Computed values

Task: estimate the ωB97M-V//ωB97X-D3(BJ) result for the gas-phase dissociation SiFClI⁻ → SiFI + Cl⁻ (remark: not checked against measurements).
Answer: D(0 K) 2.24 eV

Q: What does ωB97M-V//ωB97X-D3(BJ) give for the gas-phase dissociation GeCl3(NEtMe)⁺ → GeCl3⁺ + NEtMe (remark: not checked against measurements; the ion is at best metastable)?
A: The D(0 K) is 3.17 eV.